First-principles data

amorphous InGaZnO4 (cooled at 270 K/ps), O atom (bonded to 2 In and 1 Zn; 2.65 Å from the defect) at an O vacancy (charge 0; the missing O was bonded to 1 In, 1 Ga and 2 Zn; nearest metals Ga at 1.7 Å, In at 1.8 Å, Zn at 2.5 Å, Zn at 2.6 Å and Ga at 3.4 Å) / r2SCAN (remark: such values missed their lab check; a learned potential made the glass; the sign means little, as η is near 1) / oxygen-17 quadrupolar coupling C_Q: 5.41 MHz / asymmetry parameter of the nuclear quadrupole interaction: 0.91